DFT results

r2SCAN+rVV10 gives corundum (Al2O3) a compression modulus of 260 GPa. Measurements on it find a bulk modulus of 250 GPa (ceramic, hot-pressed, density 3.92 g/cm3, ultrasonic velocity).
r2SCAN+rVV10 predicts that Sc3Te2Se in No. 12 has a compression modulus of 74 GPa.